Calculated properties

Formula & Space group & System & Functional & Remark & IP [eV] \\
\hline
NaSrBi & - & (10$\bar{1}$0)-oriented slab, slab thickness of about 7 Å, indexed in the ordered cell, Sr atoms nearest the surface replaced with Ba & HISS+SOC & - & 2.71 \\
TlCdSb(010) & Pnma & d$_{slab}$ = 4.9 Å & vdW-DF-C09 & - & 3.81 \\
Al$_3$PAs$_2$(100) & I$\bar{4}$m2 & d$_{slab}$ = 6.0 Å & HSE06 & - & 5.88 \\
Sc4Ga2O & I4/mmm & (100) surface, 4.2 Å film & HSE06 & doubtful: this k-mesh is coarse for a metal & 3.05 \\
Rb$_2$TiF$_5$(010) & Immm & d$_{slab}$ = 9.5 Å & HSE06 & - & 3.56 \\
ordered Mg$_{0.5}$Hg$_{0.5}$Se(110) & I$\bar{4}$2d & d$_{slab}$ = 10.6 Å & LAK & - & 6.07 \\
Ca$_2$MnI$_6$ & - & isolated sheet & vdW-DF-C09 & - & 6.11 \\
Sn$_3$S$_4$Se$_2$ & - & neutral Sn vacancy in a sheet, 36 atoms per supercell & HSE06 & doubtful & 6.46 \\
ordered PbS$_{0.2}$Se$_{0.8}$(110) & I4/m & d$_{slab}$ = 13.6 Å & LDA & - & 4.98 \\
Mg$_2$HgZnS$_4$(11$\bar{2}$0) & P3m1 & d$_{slab}$ = 6.0 Å & PBEsol+D3(BJ) & - & 5.94 \\
MgPbSnS3 & P3m1 & (11-20) surface, 5.9 Å film & r2SCAN & - & 4.39 \\
PdSe$_6$I$_2$ & P$\bar{1}$ & isolated sheet, 2-layer & LDA & - & 5.56 \\
InRhO$_3$ perovskite(100) & - & d$_{slab}$ = 5.4 Å & r2SCAN & - & 5.47 \\
Y$_2$Se$_3$ (yttrium(III) selenide) & R$\bar{3}$c & (10$\bar{1}$1) slab, d$_{slab}$ = 11.7 Å & HSE06 & - & 6.07 \\
CdI2-type calcium iodide & P$\bar{3}$m1 & isolated sheet, layer count 1 & MGGAC & - & 7.51 \\
CuSe2Cl & P21/c & sheet, 5 layers & r²SCAN-L & - & 5.55 \\
TlOCl (thallium oxychloride) & Pmmn & isolated sheet, 3-layer & rVV10 & - & 7.64 \\
Y$_4$Ga$_2$O(100) & I4/mmm & d$_{slab}$ = 4.5 Å & HSE06 & doubtful: this k-mesh is coarse for a metal & 2.60 \\
Rb$_2$PdH$_4$(100) & I4/mmm & d$_{slab}$ = 12.0 Å & r²SCAN+rVV10 & - & 4.67 \\
ordered Ga$_{0.2}$Al$_{0.8}$N(100) & I$\bar{4}$ & d$_{slab}$ = 7.0 Å & r2SCAN & - & 5.89 \\
Pt3Se4Te2 & - & V substituting for Pt (next to 3 Se and 3 Te) in a sheet, 1 in 9 & TM & doubtful & 4.94 \\
SbAsTe$_3$ & Pnma & isolated sheet, 3-layer & rVV10 & - & 4.98 \\
Sr$_2$TeH$_2$(100) & I4/mmm & d$_{slab}$ = 12.3 Å & N12-SX & - & 2.48 \\
Cu2SnSSe2 & Cmc21 & (110) surface, 11.8 Å film & optPBE-vdW & - & 5.21 \\
chalcopyrite In$_{0.5}$Ga$_{0.5}$As(110) & - & d$_{slab}$ = 8.3 Å & r2SCAN & - & 5.18 \\
Tl$_2$ReCl$_2$Br$_4$(001) & C2/m & d$_{slab}$ = 17.7 Å & optB88-vdW & not the ground state & 5.54 \\
Cd$_3$Se$_2$Te(010) & Imm2 & d$_{slab}$ = 19.8 Å & r2SCAN & - & 5.62 \\
SrCuBi(11$\bar{2}$0) & R3m & d$_{slab}$ = 4.6 Å & r²SCAN+SOC & - & 2.60 \\
Hf2TiS6 & - & sheet & HISS & - & 7.27 \\
InAl$_4$As$_2$Sb$_3$(010) & Cm & d$_{slab}$ = 6.4 Å & rMS-RPBEl & - & 5.04 \\
BaPdO$_3$(110) & C2/m & d$_{slab}$ = 9.7 Å & PBEsol & - & 3.84 \\
CsAuS(100) & Cmcm & d$_{slab}$ = 10.4 Å & r2SCAN & - & 4.04 \\